Computed values

Formula & Case & Functional & Result \\
\hline
the first transition state in the aqueous cleavage of the Hf-N bond of Hf(OH)3-NHHf(OH)3 (a cluster model of the oxidised surface of a nitride of Hf) by HF & 3 further explicit waters, etchant at 1 mol/L, a path on which the metal first binds the new group; at this point: Hf-F forms & ωB97M-V/SMD//B3LYP-D4 & Hf-N Wiberg bond order (bond to the leaving group) 0.56; intrinsic atomic orbital charge on the central Hf 1.80 e; intrinsic atomic orbital charge on the leaving N -0.99 e; Hf-F Wiberg bond order (forming bond) 0.09 \\
third intermediate in the aqueous cleavage of the Hf-N bond of Hf(OH)3-NH2 (a cluster model of the oxidised surface of a nitride of Hf) by H2O2 (keeping its O-O bond) & 3 further explicit waters, etchant at 1 mol/L, a path on which the metal first binds the new group; at this point: with the bond whole and a new group other than water on the metal & ωB97M-V/SMD//B3LYP-D4 & Hf-N Wiberg bond order (bond to the leaving group) 0.34; intrinsic atomic orbital charge on the central Hf 1.66 e; intrinsic atomic orbital charge on the leaving N -0.79 e \\
second transition state in the aqueous cleavage of the Hf-N bond of Hf(OH)3-NHHf(OH)3 (a cluster model of the oxidised surface of a nitride of Hf) by HCl & 3 further explicit waters, etchant at 1 mol/L, its parts already together, a path on which the metal first binds the new group; at this point: Hf-N breaks & ωB97M-V/SMD//B3LYP-D4 & Hf-N Wiberg bond order (bond to the leaving group) 0.06; intrinsic atomic orbital charge on the central Hf 1.68 e; intrinsic atomic orbital charge on the leaving N -0.97 e \\
the third transition state in the aqueous cleavage of the Hf-N bond of Hf(OH)3-NH2 (a cluster model of the oxidised surface of a nitride of Hf) by H2O2 (keeping its O-O bond) & 3 further explicit waters, etchant at 1 mol/L, a path on which the metal first binds the new group; at this point: Hf-O forms and 2 H transfers & ωB97M-V/SMD//B3LYP-D4 & Hf-N Wiberg bond order (bond to the leaving group) 0.34; intrinsic atomic orbital charge on the central Hf 1.67 e; intrinsic atomic orbital charge on the leaving N -0.79 e; Hf-O Wiberg bond order (forming bond) 0.45 \\